Computed values

At the MACE-MPA-0 (machine-learned potential) level, trigonal potassium gold oxide KAu3O2 (#164) (remark: doubtful: it relaxed to a cell whose proportions differ from the given one's by over 8%) shows an elastic constant C11 of 18.58 GPa, an elastic constant C12 of 10.36 GPa, an elastic constant C13 of 4.23 GPa, an elastic constant C33 of 16.35 GPa and an elastic constant C44 of 0.09 GPa.